Task: estimate the DFT (r2SCAN) result for the (001) CeRu₄Sn₆ surface (space group I-42m) (9.7 Å film).
Answer: mean nearest-neighbour (NN) spacing 2.572 Å, vertical distance between the film's topmost and bottommost nuclei 8.785 Å and shortest nearest-neighbor distance 2.484 Å

Task: estimate the DFT-PBEsol result for a substitutional Hg impurity at the Cu site in a sheet of CuC₄N₂H₄Cl₂ (1 in 4) (remark: doubtful: two programs disagree under PBEsol).
Answer: cell spin magnetic moment 1 μ_B and maximum site-projected spin moment 0.537 μ_B

Task: estimate the DFT (r2SCAN) result for a neutral Au-on-V antisite (site 2 of 3) in V5Au (space group Cmmm) (24-atom cell).
Answer: mean outward displacement of first-shell atoms from the defect site 0.040 Å and maximum atomic displacement in the host lattice 0.121 Å

Task: estimate the DFT (r2SCAN) result for the (101) surface of Mn4FeAl5 (space group P4/mmm) (11.0 Å film).
Answer: average DOS within approximately ±0.2 eV of the Fermi level 0.575 states/eV per atom, spin polarization near EF -24.22 % and maximum site-projected spin moment 3.842 μ_B